Q: What does LDA give for cubic dinickel boride(110) in Fm3̄m (8.5 Å thick film)?
A: The work function φ is 5.31 eV.

Q: What does MVS give for a film with its surfaces parallel to the (110) planes of InPtY₂ (film thickness ~10 Å, plane indexed on the ordered lattice)?
A: The work function φ is 3.40 eV.

Q: What does HSEsol give for monoclinic MnIr₂Te₆(010) in C2/m (7.9 Å thick film) (remark: doubtful: this k-mesh is coarse for a metal)?
A: The work function φ is 5.08 eV.

Q: What does HSE06 give for the (100) surface of SrPdSi3 in I4mm (6.4 Å film)?
A: The work function φ is 3.84 eV.

Task: estimate the HSE06 result for tetragonal ZnNi₄(110) in I4/m (7.8 Å thick film) (remark: doubtful: the cells may be in different spin or electronic states, so their differences needn't come from the stated change).
Answer: work function φ 4.28 eV

Task: estimate the LDA result for the (101) surface of TiVZn4 in P4/mmm (10.6 Å film).
Answer: work function φ 4.56 eV

Task: estimate the vdW-DF-cx result for tetragonal Al₂ZnTi₃(101) in P4/mmm (10.8 Å thick film).
Answer: work function φ 4.01 eV

Task: estimate the r2SCAN+SOC result for the (110) surface of ScZrZn2 in P4/mmm (11.5 Å film).
Answer: work function φ 3.93 eV

Q: What does HSE06 give for a (11-20) film of Zr4GeC2As (about 8 Å thick)?
A: The work function φ is 3.47 eV.

Q: What does MS-B86bl give for trigonal AlTaSi(0001) in P3₂12 (13.5 Å thick film)?
A: The work function φ is 3.80 eV.

Q: What does EV93 give for the (100) surface of Ag3Te in I4/mmm (8.5 Å film)?
A: The work function φ is 3.87 eV.

Task: estimate the MS-B86bl result for a film with its surfaces parallel to the (100) planes of IrZrSi (ca. 13 Å thick, outermost silicon exchanged for lead).
Answer: work function φ 4.07 eV

Task: estimate the PBEsol result for monoclinic Ni₃BaP₂(100) in C2/m (13.2 Å thick film).
Answer: work function φ 3.29 eV

Q: What does r2SCAN give for rhombohedral AlHf₆N(112̄0) in R3̄ (4.1 Å thick film)?
A: The work function φ is 3.64 eV.

Task: estimate the HISS result for orthorhombic Ru₆ZrSc₅(001) in Immm (20.2 Å thick film).
Answer: work function φ 4.03 eV

Task: estimate the HSE06 result for a film with its surfaces parallel to the (001) planes of MnYGe (thickness ≈ 14 Å, indices referred to the ordered cell, La substituted for the outermost Y) (remark: doubtful).
Answer: work function φ 2.78 eV

Task: estimate the HSE06 result for a film with its surfaces parallel to the (0001) planes of iridium (approximately 13 Å thick) (remark: doubtful).
Answer: work function φ 5.42 eV

Q: What does HSE06 give for rhombohedral Al₆Ni(0001) in R3̄ (11.2 Å thick film)?
A: The work function φ is 3.93 eV.

Q: What does HSE06 give for the (110) surface of Hf4TiN5 in I4/m (10.0 Å film)?
A: The work function φ is 2.57 eV.

Q: What does MS-B86bl give for tetragonal RhMo₄V₅(101) in P4/mmm (11.9 Å thick film)?
A: The work function φ is 3.47 eV.

Task: estimate the HSE06 result for trigonal AgCo₂(101̄0) in P3̄m1 (4.5 Å thick film).
Answer: work function φ 4.31 eV

Task: estimate the TASK result for a sheet of Pt4S5Te3 in Pm (2 layers) (remark: doubtful).
Answer: work function φ 4.18 eV

Q: What does SG4 give for a film with its surfaces parallel to the (112̄0) planes of Hf₂YN₃ (film thickness ~10 Å, plane indexed on the ordered lattice)?
A: The work function φ is 2.79 eV.

Q: What does r2SCAN give for rhombohedral Nb₃C₂(0001) in R3̄c (12.5 Å thick film)?
A: The work function φ is 4.69 eV.